Computed values

[LDA] Si6CSn4Ge in P1, under biaxial strain of -1% in the (010) plane: average DOS within approximately ±0.4 eV of the Fermi level = 0.083 states/eV per atom, E_strained − E_unstrained = 2.405 meV atom⁻¹, average in-plane stress (σxx + σyy)/2 (tensile > 0) = -1.814 GPa
[r2SCAN+rVV10] Ta4MoTe10 in R3m: average DOS within approximately ±0.4 eV of the Fermi level = 0.550 states/eV per atom
[PBEsol] Ca2PdIrIn in Pnma: average DOS within approximately ±0.4 eV of the Fermi level = 0.458 states/eV per atom, ΔE relative to the Pmmn ordered structure (0% unlike pairs) = 16.68 meV atom⁻¹
[PBEsol] Co2Cu5Ni5 in C2/m, +1.5% biaxial strain in the (001) plane (remark: doubtful: the average over energy may be far from the value at the Fermi level itself, and can even change the other way): average DOS within approximately ±0.4 eV of the Fermi level = 1.113 states/eV per atom
[PBEsol] Pu4CeCo3 in I4/mcm (remark: doubtful): average DOS within approximately ±0.4 eV of the Fermi level = 2.950 states/eV per atom, spin polarisation of the electronic states near the Fermi level = 62.87 %, largest local spin magnetic moment μ_spin = 4.462 μ_B
[LAK] güggenite (MgCu2O3), strained +6.75% in shear between [001] and [010]: average DOS within approximately ±0.4 eV of the Fermi level = 0.351 states/eV per atom
[HSE06] Y6As2P3Te in C2/m: average DOS within approximately ±0.4 eV of the Fermi level = 0.172 states/eV per atom
[HSE06] Zr4Ag3Pt5Sn4 in P-43m: average DOS within approximately ±0.4 eV of the Fermi level = 0.293 states/eV per atom
[r2SCAN] FeIr3 in Pm-3m, under biaxial strain of +1.5% in the (111) plane: average DOS within approximately ±0.4 eV of the Fermi level = 0.926 states/eV per atom, largest local spin magnetic moment μ_spin = 3.158 μ_B
[r2SCAN+D3(BJ)] Hf4Pd4BiSb3 in Fmm2, with the lattice vectors of Hf4Ni4BiSb3: average DOS within approximately ±0.4 eV of the Fermi level = 0.615 states/eV per atom
[HSE06] ordered Hf0.5Ti0.5CoB3 in C2/m: average DOS within approximately ±0.4 eV of the Fermi level = 0.131 states/eV per atom
[rVV10] VTeS in P2/m, spins alternating (001) planes: average DOS within approximately ±0.4 eV of the Fermi level = 0.690 states/eV per atom, largest local spin magnetic moment μ_spin = 1.063 μ_B, relative energy vs. FM start = 0.15 meV per V atom